Computed values

LDA gives the W-Nb compound W2Nb3 (Fmmm) a DOS within ~0.2 eV of E_F of 0.750 states/eV per atom.
LDA gives TaTi2CN2 (P3m1) a DOS within ~0.2 eV of E_F of 0.834 states/eV per atom and a max. atomic spin moment m_s of 0.002 μ_B.
optB88-vdW predicts that FeNiH4 (iron nickel hydride) (Cmmm) has a DOS within ~0.2 eV of E_F of 0.553 states/eV per atom, an electron spin polarization in an energy window around E_F of -67.00 % and a max. atomic spin moment m_s of 2.201 μ_B.
LDA gives TiSnS4 (titanium tin sulfide) (P-6m2) a DOS within ~0.2 eV of E_F of 0.484 states/eV per atom.
GFN1-xTB (tight binding) predicts that TaSi3C4 (P3m1) has a DOS within ~0.2 eV of E_F of 0.361 states/eV per atom, a Voigt–Reuss–Hill shear modulus of 91.01 GPa, a Hill Young's modulus E_H of 233.6 GPa, a second-order elastic constant C11 of 331.1 GPa, a second-order elastic constant C12 of 120.9 GPa and a second-order elastic constant C13 of 86.70 GPa.
GGA-PBE predicts that ReWS3Se (P3m1) has a DOS within ~0.2 eV of E_F of 0.406 states/eV per atom.
GGA-PBE predicts that a freestanding sheet of HfZrTiSe6 (hafnium zirconium titanium selenide) (-1.2% biaxial strain in its plane) (remark: doubtful) has a DOS within ~0.2 eV of E_F of 0.140 states/eV per atom.
rSCAN gives Si2Mo2CN (Cmmm) a DOS within ~0.2 eV of E_F of 0.521 states/eV per atom.
RPBE predicts that AlB3N2Sb2 (P3m1) (at 1 GPa) has a DOS within ~0.2 eV of E_F of 0.222 states/eV per atom.
GGA-PBE gives TiFe (Pm-3m) (remark: doubtful) a DOS within ~0.2 eV of E_F of 0.279 states/eV per atom.
GGA-PBEsol gives Ta3Mo3N4 (tantalum molybdenum nitride) (P4mm) a DOS within ~0.2 eV of E_F of 0.312 states/eV per atom.
GGA-PBE predicts that the Mg-Hf-Zr compound MgHfZr2 (Pmm2) (at 8 GPa) has a DOS within ~0.2 eV of E_F of 1.032 states/eV per atom.
GGA-PBE predicts that Pt4SiGe5 (Imm2) (on the lattice of Sn4SiGe5) (remark: doubtful: a control may not isolate what it is meant to, or may not be quite as described) has a DOS within ~0.2 eV of E_F of 0.610 states/eV per atom.
LDA predicts that tetragonal Mo2B (-1% biaxial strain in the (001) plane) has a DOS within ~0.2 eV of E_F of 0.684 states/eV per atom.
r²SCAN gives Au4CuIn2Sn (Pmm2) (at 4 GPa) a DOS within ~0.2 eV of E_F of 0.322 states/eV per atom.
LAK gives κ-Fe3AlC (Pm-3m) a DOS within ~0.2 eV of E_F of 0.631 states/eV per atom, an electron spin polarization in an energy window around E_F of -52.73 % and a max. atomic spin moment m_s of 2.226 μ_B.
LDA gives Fe3Co3Si2 (R3m) (-0.5% biaxial strain in the (0001) plane) a DOS within ~0.2 eV of E_F of 0.816 states/eV per atom, an electron spin polarization in an energy window around E_F of -36.62 %, a max. atomic spin moment m_s of 2.472 μ_B, a strain energy of 0.902 meV per atom and an average in-plane stress (σ_xx + σ_yy)/2 (tensile > 0) of -2.631 GPa.
LDA predicts that Si4C3Ge (Amm2) (-1% uniaxial strain along [001]) has a DOS within ~0.2 eV of E_F of 0.097 states/eV per atom.
GGA-PBE gives Nb2AsP (Imm2) (+0.5% uniaxial strain along [100]) (remark: doubtful) a DOS within ~0.2 eV of E_F of 0.182 states/eV per atom.
LAK gives the Fe-Pt-Pd compound FePtPd6 (P4/mmm) a DOS within ~0.2 eV of E_F of 0.814 states/eV per atom, an electron spin polarization in an energy window around E_F of -60.82 % and a max. atomic spin moment m_s of 3.536 μ_B.
GGA-PBEsol gives CsCl-type GdAg (remark: doubtful) a DOS within ~0.2 eV of E_F of 0.999 states/eV per atom and an electron spin polarization in an energy window around E_F of -7.25 %.
GGA-PBEsol gives HfWSi4 (hafnium tungsten silicide) (C2/m) a DOS within ~0.2 eV of E_F of 0.289 states/eV per atom.
GGA-PBE gives A15 Mo3Ga (+2.4% biaxial strain in the (110) plane) a DOS within ~0.2 eV of E_F of 0.471 states/eV per atom.
WC predicts that the Ag-Au-Sn compound AgAu2Sn (Pmm2) has a DOS within ~0.2 eV of E_F of 0.296 states/eV per atom.
revTPSS gives Cu2NCl (C2) a DOS within ~0.2 eV of E_F of 0.428 states/eV per atom and a mean Fermi speed of 3.687 10⁵ m/s.
GGA-PBE gives HfMoSe4 (hafnium molybdenum selenide) (P4/mmm) a DOS within ~0.2 eV of E_F of 0.443 states/eV per atom, an electron spin polarization in an energy window around E_F of -11.53 % and a max. atomic spin moment m_s of 1.713 μ_B.
GGA-PBEsol gives Pd2Ni2SiGe3 (Pm) (-3% biaxial strain in the (001) plane) a DOS within ~0.2 eV of E_F of 0.326 states/eV per atom, a strain energy of 17.95 meV per atom and an average in-plane stress (σ_xx + σ_yy)/2 (tensile > 0) of -6.736 GPa.
LDA predicts that MgIrAs2 (magnesium iridium arsenide) (R3m) has a DOS within ~0.2 eV of E_F of 0.541 states/eV per atom and a mean Fermi speed of 4.746 10⁵ m/s.
GGA-PBEsol predicts that LiLaVAs2 (lithium lanthanum vanadium arsenide) (Pmmm) (+3.6% biaxial strain in the (100) plane) has a DOS within ~0.2 eV of E_F of 0.696 states/eV per atom, an electron spin polarization in an energy window around E_F of 28.61 %, a max. atomic spin moment m_s of 1.791 μ_B and an average in-plane stress (σ_xx + σ_yy)/2 (tensile > 0) of 3.641 GPa.
r²SCAN predicts that AgIn (P4/mmm) (+2% biaxial strain in the (110) plane) has a DOS within ~0.2 eV of E_F of 0.326 states/eV per atom, a mean Fermi speed of 12.61 10⁵ m/s, a strain energy of 4.710 meV per atom and an average in-plane stress (σ_xx + σ_yy)/2 (tensile > 0) of 1.619 GPa.
GGA-PBE gives a freestanding sheet of WReS4 (tungsten rhenium sulfide) a DOS within ~0.2 eV of E_F of 0.538 states/eV per atom.
revTPSS predicts that the In-Sn compound InSn (P6_3/mmc) (remark: doubtful: the k-mesh, or the interpolation on it, may be too coarse) has a DOS within ~0.2 eV of E_F of 0.541 states/eV per atom and a mean Fermi speed of 11.07 10⁵ m/s.